At the ωB97X-D3(BJ) level, the gas-phase proton-transfer reaction TaF4I + HI → TaF3I2 + HF shows a ΔS_rxn at 298 K and 1 bar of -6.3 J/(mol K) and a change in zero-point energy on reaction of 6.0 kJ/mol.
At the ωB97X-D3(BJ) level, the gas-phase ligand exchange Ti(N(CH3)2)2Cl2 + Zn(C2H5)2 → Ti(N(CH3)2)2(C2H5)Cl + Zn(C2H5)Cl shows a ΔS_rxn at 298 K and 1 bar of -5.2 J/(mol K) and a change in zero-point energy on reaction of -1.6 kJ/mol.
According to ωB97X-D3(BJ), the metathesis reaction SnCl2 + In(CH3)3 → Sn(CH3)Cl + In(CH3)2Cl in the gas phase has a ΔS_rxn at 298 K and 1 bar of -2.4 J/(mol K) and a change in zero-point energy on reaction of 2.2 kJ/mol.
At the ωB97X-D3(BJ) level, the vapor-phase abstraction reaction of SiH2I2 with fluorine atoms producing SiHI2 and HF shows a ΔS_rxn at 298 K and 1 bar of 24.4 J/(mol K) and a change in zero-point energy on reaction of 0.2 kJ/mol.
At the ωB97X-D3(BJ) level, the gas-phase ligand exchange RuCp2 + Al(CH3)3 → Ru(CH3)Cp + Al(CH3)2Cp shows a ΔS_rxn at 298 K and 1 bar of 47.7 J/(mol K).
According to ωB97X-D3(BJ), the oxidative addition reaction CoCl2 + CH3OH → CoH(CH3O)Cl2 in the gas phase (remark: a species has a lower, rearranged form; a species is a high-lying doublet, not what would really form) has a ΔS_rxn at 298 K and 1 bar of -141.2 J/(mol K) and a change in zero-point energy on reaction of -4.2 kJ/mol.
At the ωB97X-D3(BJ) level, the gas-phase protolysis Hf(NH2)2F2 + NH3 → Hf(NH2)3F + HF shows a ΔS_rxn at 298 K and 1 bar of -9.4 J/(mol K) and a change in zero-point energy on reaction of -6.0 kJ/mol.
At the ωB97X-D3(BJ) level, the gas-phase proton-transfer reaction WCl6 + HCOOH → W(HCOO)Cl5 + HCl shows a ΔS_rxn at 298 K and 1 bar of 8.4 J/(mol K).